## Mo(110) (clean) vs. a-InGaZnO4 (6.9 OH nm⁻²), initial uptake of MoO2Cl2 after the inhibitor aniline (100 Pa; a full layer wherever it stays), P_prec = 10 Pa
transition-state theory on optB88-vdW//r²SCAN+rVV10 (no better than guessing on published processes) results
remark: r2SCAN+rVV10 missed its lab check on sticking probabilities; first steps on ideal surfaces, not a film's selectivity; one patch of a glass that a learned potential made; the limits are for a further step that takes 1 s or no time; the slab has a lower form; this approach missed its lab check on selectivity; uptake on Mo(110) may be too high
lower estimate of log10 of the relative uptake rate, Mo(110) vs. InGaZnO4, at T = 250 °C: -5.6
upper estimate of log10 of the uptake rate on Mo(110) relative to InGaZnO4 at 250 °C: 10.6